Compound; Space group; System; observed; Functional; Result
Mo4Hf4CN7; Amm2; at 5 GPa; -; PBE+rVV10L; density of states within about 0.4 eV of the Fermi level 0.425 states/eV per atom
GaB5N3P3; P3m1; at 3 GPa; -; r²SCAN+rVV10; density of states within about 0.4 eV of the Fermi level 0.093 states/eV per atom
La2IrIn8; P4/mmm; -; -; r²SCAN+rVV10; density of states within about 0.4 eV of the Fermi level 0.380 states/eV per atom
La4Pd3O10; I4/mmm; on the lattice of La4Ni3O10; -; PBE; density of states within about 0.4 eV of the Fermi level 0.140 states/eV per atom
ordered CuS0.5Se0.5; P3m1; -3% biaxial strain in the (100) plane; -; revPBE; density of states within about 0.4 eV of the Fermi level 0.340 states/eV per atom
Na4Ga4SSe7; P3m1; -; -; PBE+D3(BJ); density of states within about 0.4 eV of the Fermi level 0.772 states/eV per atom
Mn3GaN; Pm-3m; spins ferromagnetic; Mn3GaN (cubic, Pm-3m): ordered moment = 2.34 μB (for Mn, 4.2 K); PBEsol; "density of states within about 0.4 eV of the Fermi level 0.801 states/eV per atom; spin polarisation near the Fermi level -16.47 %; largest spin moment on one atom 0.983 μB"
ordered Si3.5Ge1.5C2; R3m; at 6 GPa; -; GFN1-xTB (tight binding); density of states within about 0.4 eV of the Fermi level 0.221 states/eV per atom